| Crystal | Space group | Case | Theory | Result | lab value |
|---|---|---|---|---|---|
| tetragonal TiPd2 | I4/mmm | -1% axial strain in the [001] direction | r2SCAN meta-GGA | cell parameter a 3.259 Å; lattice constant c 8.581 Å; density ρ 9.502 g/cc; avg. NN distance rNN 2.673 Å; minimum distance from Pd to its nearest neighbors 2.673 Å; longest Pd bond length in the first coordination shell 3.259 Å | unstrained TiPd2 (MoSi2 type, I4/mmm): a = 3.24, c = 8.48 Å |
| ZrAuIn | F-43m | -1.5% biaxial strain in the (111) plane | r2SCAN meta-GGA | cell parameter a 6.430 Å; density ρ 10.07 g/cc; avg. NN distance rNN 2.774 Å; minimum distance from In to its nearest neighbors 2.775 Å; longest In bond length in the first coordination shell 2.813 Å; strain perpendicular to the (111) plane 1.139 % | - |
| orthorhombic RuRh3 | Cmmm | - | r2SCAN meta-GGA | cell parameter a 5.366 Å; unit-cell parameter b 7.610 Å; lattice constant c 2.675 Å; density ρ 12.46 g/cc; avg. NN distance rNN 2.675 Å | - |
| orthorhombic NiCN2 | Cmcm | - | GGA-PBEsol | cell parameter a 3.059 Å; unit-cell parameter b 5.258 Å; lattice constant c 9.177 Å; density ρ 4.441 g/cc; avg. NN distance rNN 1.441 Å | - |
| orthorhombic NbCoPd | Imm2 | - | r2SCAN meta-GGA | cell parameter a 3.076 Å; unit-cell parameter b 3.260 Å; lattice constant c 8.613 Å; density ρ 9.934 g/cc; avg. NN distance rNN 2.584 Å | - |
| orthorhombic ReRh2 | Cmcm | under biaxial strain of -1% in the (010) plane | r2SCAN meta-GGA | cell parameter a 2.676 Å; unit-cell parameter b 14.29 Å; lattice constant c 4.297 Å; density ρ 15.84 g/cc; avg. NN distance rNN 2.645 Å; minimum distance from Re to its nearest neighbors 2.657 Å | - |
| orthorhombic RbBeCl3 | Cmc2_1 | - | r2SCAN meta-GGA | cell parameter a 6.925 Å; lattice constant c 5.759 Å; density ρ 2.462 g/cc; avg. NN distance rNN 2.276 Å; minimum distance from Rb to its nearest neighbors 3.367 Å; longest Rb bond length in the first coordination shell 3.877 Å | - |
| R-Nb2O5 | C2/m | +1% axial strain in the [010] direction | r2SCAN meta-GGA | cell parameter a 12.83 Å; unit-cell parameter b 3.861 Å; lattice constant c 3.980 Å; density ρ 4.478 g/cc; avg. NN distance rNN 1.858 Å; minimum distance from Nb to its nearest neighbors 1.774 Å | unstrained Nb2O5 (phase not stated): density 4.55 g/cm³ |
| trigonal ordered In0.75Al0.25P0.5As0.5 | P3m1 | -4.5% axial strain in the [1-100] direction | HSE06 hybrid DFT | cell parameter a 4.037 Å; lattice constant c 13.79 Å; density ρ 4.826 g/cc; avg. NN distance rNN 2.503 Å; minimum distance from P to its nearest neighbors 2.427 Å; longest P bond length in the first coordination shell 2.568 Å | - |
| AgCd2InSe4 | I-42m | - | r2SCAN meta-GGA | cell parameter a 6.148 Å; lattice constant c 12.05 Å; density ρ 5.567 g/cc; avg. NN distance rNN 2.624 Å | - |
| tetragonal K2AlH5 | P4/mmm | - | HSE06 hybrid DFT | cell parameter a 5.854 Å; lattice constant c 3.629 Å; density ρ 1.472 g/cc; avg. NN distance rNN 2.004 Å | - |
| hexagonal Sr2NI | P6_3/mmc | at 0.5 GPa | r2SCAN meta-GGA | cell parameter a 4.001 Å; lattice constant c 15.45 Å; density ρ 4.904 g/cc; avg. NN distance rNN 2.852 Å; mean Sr-site bond distance (CN = 3) 2.656 Å | - |